HSE06 on r2SCAN+rVV10 geometries gives 1L-SnSe in the SnS-type phase (at +1% biaxial strain, uniform polarization reversal at fixed lattice) (remark: not checked against measurements; not at this method's own saddle) a ferroelectric switching barrier of 72.22 meV per 4-atom cell.
r2SCAN+rVV10 predicts that 1L-GeSe in the SnS-type phase (uniform polarization reversal at fixed lattice) (remark: not checked against measurements; the gap closes away from the polar form, so it's sensitive to the k-mesh) has a ferroelectric switching barrier of 391.85 meV per 4-atom cell.